First-principles data

With RPBE, we obtain for N on Se's site next to a vacancy of Se in 2H-WSe2 in P63/mmc (2H polytype, at the measured lattice, charge +1, C3v symmetry) a mean N–W distance (defect N to 3 W neighbours) of 1.957 Å.
Calculations on Mg in place of one Mo atom in the top plane of the Mo(111) surface with r²SCAN+rVV10 on rescaled rev-vdW-DF2 geometries (remark: the same calculation in rev-vdW-DF2 missed its lab check on pure metals) yield a Mg-for-Mo substitution energy vs. solid magnesium and molybdenum of -0.99 eV and a solute segregation energy (zero at the corresponding site 5.2 Å deep, negative where this site is more stable) of -2.40 eV.
Calculations on a pair made of gallium at a substitutional site and interstitial manganese (Ga<sub>Si</sub>–Mn<sub>i</sub>) in silicon-I (charge +1, spin 5/2, about C3v symmetry, nucleus: Si with 4 Si at 2.34 to 2.42 Å and 1 Mn at 2.52 Å, 2.52 Å from the atom with the most spin, mean of 3 alike) with DD-PBE0 on HSE06 geometries (remark: the isotropic part lacks core polarization) yield an isotropic HFCC of ²⁹Si of 4.00 MHz and a b(²⁹Si) (A∥ = a + 2b) of 0.95 MHz.
Calculations on the aqueous conversion of [Bi(C2H4NO2)(OH)(H2O)3]⁺ (pentagonal pyramidal, singlet, ligand bound by 1 amine N and 1 carboxyl O) to [Bi(C2H4NO2)(OH)(H2O)2]⁺ (square pyramidal, singlet, ligand bound by 1 amine N and 1 carboxyl O) (balanced by liquid water; ligand, in any protonation state: glycinate) with ωB97M-V/SMD//B3LYP-D4 with no outer waters (remark: not checked against measurements) yield a Gibbs energy change under standard-state conditions at 25 °C of -4.7 kJ mol⁻¹.
Calculations on an O vacancy holding one H in amorphous In-W oxide (In:W = 14:1) (mean over sites) with DFT-r2SCAN (remark: a learned potential made the glass; not checked against measurements; only 4 of 12 sites gave a value) yield a ΔE<sub>r</sub> per H, empty vacancy (charge 0) + H<sub>2</sub>(g) → filled vacancy (charge +1), Fermi level at the conduction-band minimum, negative = exothermic of -0.97 eV.
With r²SCAN+rVV10, we obtain for a near-interface O_3≡Si• defect in the nitrided SiO<sub>2</sub>/Si-strained Si<sub>0.75</sub>Ge<sub>0.25</sub>(110) stack (6.1 Å into the amorphous SiO2 from interface 1, total charge 0, reaction: Si• + HF → Si-F + H) (remark: one path at one site in one model; the released atom ends up bonded, not free; not checked against measurements) a relative energy of the transition state (zero: separated neutral dangling bond and HF gas molecule) of 0.41 eV and a FS energy referenced to the separated reactants, neutral dangling bond and gas-phase HF of -2.18 eV.
With HSE06 on r²SCAN geometries, we obtain for a Zn atom (bonded to 3 O; to 4 O without the defect; 1.62 Å from the defect) at an O vacancy (charge 0; the missing O was bonded to 1 Ga and 2 Zn; nearest metals Ga at 1.5 Å, Zn at 1.6 Å, Zn at 1.8 Å, Zn at 2.9 Å and Zn at 3.8 Å) in a-GaZnO (Ga:Zn = 1:1) (remark: such values missed their lab check; a learned potential made the glass) a ⁶⁷Zn quadrupolar coupling constant C_Q of 17.3 MHz.
Calculations on C on O's site next to interstitial H in alpha-Al2O3 in R-3c (net spin 1 μB at charge 0 and 0 μB at charge -1) with DFT-r2SCAN (remark: such values missed their lab check) yield a reorganization energy in charge state 0, from the optimized geometry of charge state -1 of 1.42 eV, a Huang–Rhys S of the final charge state 0 after a vertical transition at the geometry of charge state -1 of 19, a ħΩ (charge 0, 0/-1 configuration coordinate) of 68 meV, a reorganization energy in charge state -1, from the optimized geometry of charge state 0 of 1.60 eV, a Huang–Rhys S of the final charge state -1 after a vertical transition at the geometry of charge state 0 of 20 and a ħΩ (charge -1, 0/-1 configuration coordinate) of 72 meV.
Calculations on the aqueous-phase reaction of F⁻ with the aluminum silicate model cluster SiF<sub>3</sub>–OAl(OH)<sub>2</sub>(H<sub>2</sub>O) that breaks the Si–O bond (extra explicit waters: 3, etchant: 1 M, mechanism: associative) with LC-ωPBE-D3(BJ)/SMD//B3LYP-D4 (remark: this method missed its lab check; includes the metal's uptake of water; the metal may hold too few waters; forms with a further bridge, which can be much lower, were left out) yield a Gibbs free energy of the reactant complex relative to the separated reactants at 25 °C of -12.7 kJ mol⁻¹, a G(TS1) − G(separated reactants) for Si–F formation at 25 °C of 6.2 kJ mol⁻¹, a Gibbs free energy of the first intermediate (adduct) relative to the separated reactants at 25 °C of -23.0 kJ mol⁻¹, a Gibbs free energy of the second transition state (H transfer) relative to the separated reactants at 25 °C of -10.1 kJ mol⁻¹, a Gibbs free energy of the second intermediate (adduct) relative to the separated reactants at 25 °C of -15.7 kJ mol⁻¹ and a Gibbs free energy of TS3 (Si-O bond formation) relative to the separated reactants at 25 °C of -0.9 kJ mol⁻¹.
With LAK on r²SCAN geometries, we obtain for a Zn atom (bonded to 4 O; 3.87 Å from the defect) at interstitial H (charge -1; as a hydroxyl; nearest metals Ga at 2.2 Å, Zn at 2.4 Å, Zn at 2.5 Å, Ga at 2.5 Å and Zn at 2.6 Å) in a-In–Ga–Zn–O with cation ratio In:Ga:Zn = 1:2:1 (remark: such values missed their lab check; a learned potential made the glass; metals trap two of the electrons, and in HSE06 such forms are almost never as stable as charge +1; includes a lasting rearrangement of the glass) a ⁶⁷Zn quadrupolar coupling constant C_Q of 16.7 MHz.
With DFT-r2SCAN, we obtain for the Σ59 (553)[1-10] symmetric tilt grain boundary in fcc Cu (tensile loading along the GB normal, 0 K, lateral cell constrained, 50 sites, minimum in-plane width 2.5 Å, GBs 12 Å apart) (remark: not checked against measurements; the boundary gave way in part first, so it may depend much on the loading steps) a relative change in ideal tensile strength versus bulk loaded along the same direction in the primitive cell of -47.3 %.
With PBEsol on HSE06 geometries, we obtain for a pair made of oxygen-site carbon and zirconium-site strontium (CO–SrZr) in baddeleyite (zirconia) (charge +1, spin 1/2, on the O site with 3 Zr at a mean 2.09 Å, about C1 symmetry, nucleus: O with 1 C at 1.35 Å, 2 Zr at 2.12 to 2.66 Å and 1 Sr at 2.34 Å, 1.35 Å from the atom with the most spin) (remark: this charge is never the stable one) a ¹⁷O isotropic hyperfine coupling constant of -6.34 MHz, an A<sub>dip</sub>(¹⁷O) (A∥ = A<sub>iso</sub> + 2A_dip) of -17.1 MHz, a C<sub>Q</sub>(¹⁷O) of -6.93 MHz and a N↑ − N↓ in the atom's Voronoi cell of 0.109 electrons.
Calculations on the reaction O-H* + TiCl4 → O-TiCl3* + HCl (first ligand exchange) on OH/H-terminated Ge(100)-(2×1), one of each per dimer, with all OH groups on the same side of the dimer row (1.28 nm² surface cell) with r²SCAN+rVV10 (remark: not checked against measurements) yield an E<sub>ads</sub> of the unreacted molecule (negative = bound) of -1.20 eV, an E(separated products) − E(separated reactants) of -0.49 eV, a reaction energy excluding product desorption (separated reactants to adsorbed products) of -0.79 eV and an E<sub>des</sub> of the gaseous product of 0.30 eV.
With DFT-HSE06, we obtain for Si on Hf's site near the interface of monoclinic HfO2(001) on amorphous SiO2 (d = 1.3 Å from interface 1 into the monoclinic HfO<sub>2</sub> layer, site with 7 O nearest neighbours) (remark: one site in one model) a total spin moment in charge state 0 of 0.00 μB, a nearest-neighbour distance of the Si atom (Si–O), q = 0 of 1.661 Å and a net atomic charge on the Si atom from IAO population analysis, charge state 0 of 1.69 e.
With DFT-PBEsol, we obtain for Ce-doped polar orthorhombic HfO<sub>2</sub> (Pca2₁) with Ce on 12.5% of cation sites (lattice-matched to the polar phase's (111) plane under -2% biaxial strain, own minimum-energy orientation, cation disorder from a single Hf<sub>28</sub>Ce<sub>4</sub>O<sub>64</sub> SQS) (remark: not checked against measurements) an energy difference from the polar Pca2_1 film, E − E<sub>film</sub>(Pca2_1) of -0.4 meV per formula unit.
Calculations on an O atom (bonded to 3 In and 1 Zn at 1.93 to 2.31 Å) in amorphous In-Zn oxide (In:Zn = 1:1) (defect-free, quenched sample 5) with LAK on r²SCAN geometries (remark: such values missed their lab check; a learned potential made the glass) yield a ¹⁷O quadrupole coupling C_Q (eQV_zz/h) of 2.12 MHz.
With TASK, we obtain for a Ge dangling bond (backed by two Ge and one Si) with added SH near the interface of SiO2 on relaxed Si0.25Ge0.75(001) (distance from interface 2 into the Si<sub>0.25</sub>Ge<sub>0.75</sub>: 0.5 Å) (remark: one site in one model; one charge is only metastable; a lower structure may be missing; the passivant also bonds to other atoms; its rebonding leaves an atom further out short of a bond; its depth differs with its charge; the same calculation in HSE06 missed its lab check) an E(+2/+1) − E<sub>V</sub>, with E<sub>V</sub> of Si<sub>0.25</sub>Ge<sub>0.75</sub> of -0.62 eV and an E(+1/0) − E<sub>V</sub>, with E<sub>V</sub> of Si<sub>0.25</sub>Ge<sub>0.75</sub> of -1.68 eV.
Calculations on a pair made of indium-site tungsten and a vacancy on the gallium sublattice (WIn–VGa) in IGZO (InGaZnO<sub>4</sub>) in No. 10 (cation-ordered model, 6-fold O-coordinated In site, mean neighbour distance 2.19 Å, spin moment 2 μB at charge +2 and 1 μB at charge +1) with DFT-HSE06 (remark: such values missed their lab check) yield a reorganization energy in charge state +2, from the optimized geometry of charge state +1 of 0.84 eV, a Huang–Rhys S of the final charge state +2 after a vertical transition at the geometry of charge state +1 of 29, a ħΩ (charge +2, +2/+1 configuration coordinate) of 23 meV, a reorganization energy in charge state +1, from the optimized geometry of charge state +2 of 1.16 eV, a Huang–Rhys S of the final charge state +1 after a vertical transition at the geometry of charge state +2 of 34 and a ħΩ (charge +1, +2/+1 configuration coordinate) of 29 meV.
With binary-encounter-Bethe (BEB) theory on G0W0 levels//ωB97X-D3(BJ), we obtain for gaseous V(NMe2)4 (name: tetrakis(dimethylamido)vanadium) (remark: not checked against measurements) a total electron-impact ionization cross section Q<sub>ion</sub>(8 eV) of 0.155 Å², a total electron-impact ionization cross section Q<sub>ion</sub>(10 eV) of 1.51 Å², a total electron-impact ionization cross section Q<sub>ion</sub>(12 eV) of 3.24 Å², a total electron-impact ionization cross section Q<sub>ion</sub>(15 eV) of 7.11 Å², a total electron-impact ionization cross section Q<sub>ion</sub>(20 eV) of 16.0 Å² and a total electron-impact ionization cross section Q<sub>ion</sub>(30 eV) of 28.5 Å².
With DFT-r2SCAN, we obtain for an In atom (bonded to 5 O; 3.90 Å from the defect) at an O vacancy with one H 2.3 Å away (charge -1; as H on metal; the missing O was bonded to 1 In, 1 Ga and 1 Zn; the metals nearest to the vacant site are Ga at 1.6 Å, In at 1.8 Å, Zn at 2.6 Å, Zn at 2.9 Å and Ga at 3.4 Å) in a-In–Ga–Zn–O with cation ratio In:Ga:Zn = 2:1:1 (remark: such values missed their lab check, which had only other elements; a learned potential made the glass; metals trap two of the electrons, and in HSE06 such forms are almost never as stable as charge +1) a C_Q (e²qQ/h) of ¹¹⁵In of -314 MHz and a quadrupolar asymmetry parameter η<sub>Q</sub> of 0.33.
With PBEsol on HSE06 geometries, we obtain for hafnium-site strontium (SrHf) in hafnium oxide (HfO<sub>2</sub>) in No. 29 (charge -1, spin 1/2, about C1 symmetry, nucleus: Hf with 7 O at 2.01 to 2.32 Å, 2.08 Å from the atom with the most spin) (remark: this charge is never the stable one; the electron may be partly the host's own; the isotropic part lacks core polarization) an A<sub>iso</sub>(¹⁷⁷Hf) of -16.9 MHz and a dipolar ¹⁷⁷Hf hyperfine coupling constant T (A∥ = a<sub>iso</sub> + 2T) of -0.73 MHz.
With RPBE + harmonic transition-state theory on rescaled r²SCAN geometries and vibrations, we obtain for S migration by the interstitial mechanism in ZrSi2 in Cmcm (at rest S takes a site of Si and pushes that atom out, in the slowest direction, along [010]) (remark: not checked against measurements; one saddle of the network is mostly a move of host atoms, with an assumed prefactor; most of the impurity would be trapped at vacancies, so a measured diffusivity would be lower) a common logarithm of the diffusion constant in m² s⁻¹ at 100 °C of -34.8, a common logarithm of the diffusion constant in m² s⁻¹ at 400 °C of -22.3, a common logarithm of the diffusion constant in m² s⁻¹ at 800 °C of -16.6, an Arrhenius activation energy E<sub>a</sub> of diffusion at 400 °C of 2.07 eV and a base-10 logarithm of the Arrhenius prefactor for diffusion in m²/s at 400 °C of -6.8.
With r²SCAN ΔSCF on r²SCAN+rVV10 geometries, we obtain for a C atom (in a molecule with no bond to the surface; bonded to 3 H and N; one of 8 alike) of intact adsorbed Zr(NMe2)4 on NH<sub>2</sub>/NH-terminated β-Si<sub>3</sub>N<sub>4</sub>(0001) with 6.0 NH<sub>2</sub> nm⁻² and 6.0 NH nm⁻² (adsorbate coverage of 0.67 per nm²) (remark: not checked against measurements) a C 1s XPS binding-energy shift referenced to the 8-atom mean for C bonded to 3 H and N in gaseous Zr[N(CH3)2]4 of -1.00 eV, an initial-state part of the C 1s shift (relative to C bonded to 3 H and N in gaseous Zr(NMe2)4, a mean over 8 such atoms) of -0.06 eV and a relaxation (final-state) contribution to the C 1s core-level shift relative to C bonded to 3 H and N in gaseous Zr[N(CH3)2]4, mean over 8 such atoms of -0.94 eV.
With PBE0-D3(BJ)/SMD//B3LYP-D4, we obtain for the reaction of H<sub>2</sub>O<sub>2</sub> with SiF<sub>3</sub>–OSi(OH)<sub>3</sub> (model compound for SiO<sub>2</sub>) in water that cleaves the Si–O linkage but not the reagent's O–O bond (extra explicit waters: 3, etchant: 1 M, mechanism: associative) (remark: this method missed its lab check) a Gibbs free energy of the third intermediate (adduct) relative to the separated reactants at 25 °C of 48.0 kJ mol⁻¹, a Gibbs free energy of TS4 (Si–O cleavage and H transfer) relative to the separated reactants at 25 °C of 59.6 kJ mol⁻¹ and a Gibbs free energy of the product complex relative to the separated reactants at 25 °C of 48.0 kJ mol⁻¹.